First-principles data

Task: estimate the DFT-r2SCAN result for AgY₆Zn (P-6m2).
Answer: volume 27 Å³ per atom

Q: What does DFT-PBEsol give for In3P2As (Imm2) (remark: doubtful: the gap is so narrow that the bands may be inverted)?
A: The hole mass (harmonic mean over directions) is 0.049 m_e.

Q: What does HSE03 give for PbBaO₂S (P4/mmm) (at 10 GPa)?
A: The calculated band gap is 0.0 eV.

Q: What does DFT-PBEsol give for HfTaN2 (C2/m)?
A: The mean distance from the Ta site to its 6 nearest neighbours is 2.237 Å.

Task: estimate the DFT-r2SCAN result for a 2D slab of BiSbTe₃ (remark: doubtful).
Answer: electron affinity 4.3 eV

Task: estimate the BLYP result for AgAuCsCl₃ (Ama2).
Answer: mean electron effective mass 0.88 electron masses

Q: What does DFT-PBE give for Hf₂BaSrO₆ (P4/mmm) (+1.6% biaxial strain in the (110) plane)?
A: The strain normal to the (110) plane is -1.033 %.

Task: estimate the DFT-PBE result for Co3Cd3Al7 (P63/mmc).
Answer: volume 16 Å³ per atom

Task: estimate the DFT-PBEsol result for In6N5P (P3m1) (+1.6% biaxial strain in the (0001) plane).
Answer: volume 17 Å³ per atom

Task: estimate the DFT-PBEsol result for CdMgSe₂ (P3m1).
Answer: lattice constant a 4.263 Å, lattice constant c 6.900 Å, density 4.506 g/cm³ and mean distance to the nearest neighbour 2.591 Å

Task: estimate the EAM (force field) result for FePdNi2 (Pmm2).
Answer: lowest optical phonon at the zone centre (negative if imaginary) 113.3 cm⁻¹

Task: estimate the MACE-MPA-0 (machine-learned potential) result for GaLiC (P6₃/mmc).
Answer: lowest optical phonon at the zone centre (negative if imaginary) -88.23 cm⁻¹

Task: estimate the DFT-PBEsol result for YGaIn₂Te₆ (P-6m2).
Answer: formation energy -0.3 eV per atom

Task: estimate the DFT-PBEsol result for BeCdSeTe (P3m1).
Answer: shear modulus (Hill average) 23.76 GPa, Young's modulus (Hill average) 62.21 GPa, elastic constant C11 82.78 GPa, elastic constant C12 36.89 GPa and elastic constant C13 33.25 GPa

Task: estimate the PBE0 result for Hg₃Cd₂ZnS₃Te₃ (Cm) (-0.5% biaxial strain in the (001) plane).
Answer: calculated band gap 0.8 eV

Task: estimate the revPBE result for MoTa₅C₆ (C2/m) (+3.6% shear strain between [010] and [001]).
Answer: density of states within about 0.4 eV of the Fermi level 0.343 states/eV per atom

Task: estimate the DFT-PBEsol result for TiNb₂Sr₃O₉ (P-3m1) (+1.5% uniaxial strain along [0001]).
Answer: volume 13 Å³ per atom

Q: What does DFT-PBE give for MnWB₈ (P2/m) (on the lattice of CrMnB8)?
A: The mean distance to the nearest neighbour is 1.775 Å and the mean distance from the W site to its 12 nearest neighbours is 2.209 Å.

Q: What does DFT-PBE give for MnLi₂SiO₄ (Fmm2) (-0.5% biaxial strain in the (100) plane)?
A: The largest spin moment on one atom is 4.744 μB.

Q: What does DFT-PBEsol give for InV₃N₄ (Pm-3m) (remark: not the ground state)?
A: The density is 6.929 g/cm³, the mean distance to the nearest neighbour is 2.132 Å, the lattice constant a is 4.265 Å and the mean distance from the V site to its 6 nearest neighbours is 2.132 Å.

Task: estimate the GFN1-xTB (tight binding) result for Bi₂PbTe₄ (I-4m2).
Answer: volume 32 Å³ per atom

Q: What does DFT (LDA) give for Sn₂MgGeO₄ (Cm) (remark: doubtful: it includes the strain energy of another functional's geometry)?
A: The formation energy is -1.7 eV per atom.

Q: What does HSE06@PBE give for HfZr₃O₈ (P4/mmm) (at 6 GPa)?
A: The calculated smallest direct gap is 5.478 eV.

Q: What does DFT (LDA) give for CdZn3Te4 (Cm) (at 12 GPa)?
A: The hole mass (harmonic mean over directions) is 0.216 m_e.